Mg on Nb's site in amorphous NbN (mean over sites) was studied in PBEsol on r2SCAN geometries (remark: not checked against measurements; a learned potential made the glass; only 2 sites gave a value; sites were chosen for an easy hop of the host's atom), where its vacancy binding energy, E_b, with a neighbouring Nb vacancy (positive if attractive) equals 0.07 eV, its energy barrier for hopping into an adjacent Nb vacancy equals 0.81 eV and its E_a(vacancy hop) − E_a(Nb self-hop), from barrier difference minus vacancy binding equals -1.60 eV.